Simulation summary

GLLB-SC gives scandium oxychloride (Pmmn) a calculated minimum vertical band gap of 7.317 eV.

DFT (r2SCAN) predicts that Cd3 Pb3 S2 Te4 (P4mm) has a length of lattice vector a of 4.366 Å, a c-axis length of 18.51 Å, a density of 7.215 g/cm3 and an average distance from each atom to its closest neighbor of 2.870 Å.

AM05 predicts that Cd3 Mg4 Mn1 S4 Te4 (Cm) has a maximum atom-resolved spin moment of 4.428 μB.

hybrid DFT (HSE06) predicts that rhombohedral AgBiSe2 (R-3m) (at 6 GPa) has an onset energy of strong light absorption (abs. coeff. 10/μm) of 1.922 eV, a R(589 nm) of 49.85 %, a RI at 589 nm of 5.604, a k at 589 nm of 1.041, a RI at 193 nm of 1.022 and a k at 193 nm of 1.695.

PET-MAD-S 1.6 (machine-learned potential) gives Mg2 Pb1 Te5 Zn2 (R3m) a lowest optical phonon frequency at Γ (imaginary shown as negative) of -37.36 cm^-1.

hybrid DFT (HSE06) gives Ti2SiMoC4 (P3m1) (-3% biaxial strain in the (0001) plane) a calculated electronic band gap of 0.00 eV.

GAM gives Ag1 C8 Cu1 N6 (Cm) (remark: doubtful: it includes the strain energy of another functional's geometry) a ΔEf of 0.37 eV per atom.

DFT (r2SCAN) predicts that Fe4 W1 (I4/m) (remark: doubtful) has an electronic density of states near the Fermi level (within about 0.2 eV) of 1.383 states/eV per atom, a VRH shear modulus G of 130.6 GPa, a VRH-averaged elastic modulus E of 343.7 GPa, an elastic tensor component C11 of 464.8 GPa, an elastic tensor component C12 of 207.4 GPa and an elastic tensor component C13 of 263.4 GPa.